Computed values

Ni2Co(PO4)2 (P21) was studied in a learned potential, quasi-harmonic to first order, on a structure that the potential relaxed and DFT didn't, where its orientationally averaged coefficient of linear thermal expansion α at room temperature from a machine-learned interatomic potential equals 7.7 ppm/°C, its mean linear thermal expansion coefficient from 300 to 1000 K predicted by a machine-learning potential equals 9.2 ppm/°C, its Grüneisen γ (300 K, ML potential) equals 0.97 and its thermal pressure coefficient at room temperature from a machine-learning potential equals 2.48 MPa/K.
Ta3GaSi (Pmc2_1, orthorhombic) was studied in DFT-r2SCAN, where its formation energy from the elements equals -0.52 eV/atom.